At the SCAN level, MnCu5Sb (P4/mmm, no. 123) shows a magnetization M of 0.6 μB/atom.